Crystal	Space group	System	Functional	Energy relative to the unstrained cell [meV/atom]	Uniaxial stress, positive in tension [GPa]
RbLiCl2	P4/nmm	+1.6% uniaxial strain along [001]	r2SCAN	0.803	0.601